First-principles data

Crystal, Symmetry, Functional, Result
Pd4Pt2B, Fddd, r2SCAN, interband imaginary permittivity ε″ at 0.5 eV 75; interband imaginary permittivity ε″ at 0.75 eV 54; interband imaginary permittivity ε″ at 1 eV 41; interband imaginary permittivity ε″ at 1.25 eV 31; interband imaginary permittivity ε″ at 1.5 eV 26; interband imaginary permittivity ε″ at 2 eV 17
monoclinic Ag₇Au₂In₂, C2/m, r2SCAN, interband imaginary permittivity ε″ at 3 eV 4.2; interband imaginary permittivity ε″ at 5 eV 3.6
hexagonal CuGa₂PtTi₂, P-6m2, r2SCAN, interband imaginary permittivity ε″ at 3 eV 12; interband imaginary permittivity ε″ at 5 eV 13
monoclinic Al₂Ca₂Ge₃, C2/m, r2SCAN, interband imaginary permittivity ε″ at 3 eV 17; interband imaginary permittivity ε″ at 5 eV 9.9